Simulation summary

Calculations on Y₆Pd₂LiAg₃ (I4mm, #107) with r²SCAN+SOC yield a formation energy from the elements of -0.47 eV per atom.
Calculations on Hf₂V₃Mn (R3̄m, #166) with PBEsol yield a calculated electronic band gap of 0.00 eV.
With r²SCAN+rVV10, we obtain for CdIn₂SiAs₃P (Cm, #8) a hole conductivity effective mass (directional harmonic mean) of 0.172 m_0 and a mixing energy relative to CdIn₂SiAs₄ and CdIn₂SiP₄ in the I4̄2m structure of 2.499 meV per atom.
Calculations on Mg₂Cd₂HgSeTe₄ (Cm, #8) with PBEsol yield a conduction-band effective mass of 0.09 m_0.